First-principles data

According to r²SCAN+rVV10, monoclinic ordered Rb1.5Na0.5ThTe3 (C2/m) has an average net Bader charge per Rb atom of 0.78 e, an average net Bader charge per Na atom of 0.86 e, an average net Bader charge per Th atom of 2.06 e and an average net Bader charge per Te atom of -1.22 e.

According to r²SCAN+rVV10, monoclinic C18H16 (P2_1/c) has a b-axis hole mass m_h,b of 1.7 m₀.

According to r²SCAN+U, monoclinic Zr3TiF15 (C2/c) has an energy above the convex hull of 0.0 meV atom⁻¹ and a crystal density of 4.37 g/cm^3.

At the r2SCAN level, RaSbO2Br (Cmcm) shows a c-axis electron effective mass of 0.50 m₀, an electron effective mass along a of 0.90 m₀ and a b-axis electron effective mass of 1.5 m₀.

At the r2SCAN level, tetragonal FeNi2InC (P4/mmm) shows a ΔE_f of 0.0 eV atom⁻¹.

According to r2SCAN, CaIn5Ga (P4/mmm) has an imaginary part of the interband dielectric function at 0.5 eV of 113, an imaginary part of the interband dielectric function at 0.75 eV of 65, an imaginary part of the interband dielectric function at 1 eV of 47, an imaginary part of the interband dielectric function at 1.25 eV of 39, an imaginary part of the interband dielectric function at 1.5 eV of 32 and an imaginary part of the interband dielectric function at 2 eV of 22.

At the r2SCAN level, BiNb6Te8 (P-3) shows a ΔE_f of -0.4 eV atom⁻¹.

According to r²SCAN+rVV10, monoclinic MgSn2Bi (P2_1/m) has a DOS-weighted average of E − E_F over occupied Bi 6p states of -2.62 eV.

At the r²SCAN+U level, monoclinic MnV4O12 (C2) shows a magnetization M of 0.0 Bohr magnetons per atom.

At the r2SCAN level, V3Co4Zn (P4/mmm) shows a DOS at the Fermi level of 0.67 per eV per atom.

At the r²SCAN+U level, orthorhombic FrNiTiOF5 (Imma) shows a first-neighbor distance r(Ti–O) of 1.86 angstrom, a first-neighbor distance r(Ti–F) of 1.94 angstrom, a first-neighbor distance r(Ni–F) of 1.99 angstrom and a first-neighbor distance r(Fr–F) of 3.14 angstrom.

At the r2SCAN level, Zn2PtO4 (P4322) shows a cohesive energy with SOC of 4.02 eV atom⁻¹.

At the r²SCAN+rVV10 shifted to the HSE06 gap level, SiAsS (P-1) shows a static refractive index n(0) of 2.65, an optical permittivity ε_opt of 7.04, an index of refraction at 589 nm of 2.87, an optical anisotropy Δn in the long-wavelength limit of 0.319, a birefringence at 589 nm of 0.462 and an energy at which direct absorption first reaches 1 per micrometre of 2.55 eV.

According to r2SCAN, monoclinic CaLa2B10O19 (C2) has a calcium electric field gradient (V_zz) of -3.19 ×10²¹ V/m², an EFG asymmetry (Ca) of 0.43, an abs(C_Q) for Ca of 3.15 MHz, a frequency of the uppermost Ca NQR line of 0.662 MHz, a lanthanum electric field gradient (V_zz) of -9.99 ×10²¹ V/m² and an EFG asymmetry (La) of 0.42.

At the r²SCAN+U level, A-site-ordered perovskite DyCu3Mn4O12 shows a volume-specific absorption cross-section σ_abs/V of a small sphere in H₂O (400–700 nm) of 7.6 μm²/μm³ and a volume-specific absorption cross-section σ_abs/V of a small sphere in H₂O (700–1350 nm) of 3.4 μm²/μm³.

According to r2SCAN, SrIrAuGa2 (P4/nmm) has a R at λ = 450 nm of 64 %, a R at λ = 550 nm of 63 %, a R at λ = 633 nm of 63 % and a R at λ = 650 nm of 63 %.